Within r2SCAN, orthorhombic Na2Sn2O3 (Pmc2_1) is found to have a net magnetic moment μ of 0.00 μB per atom.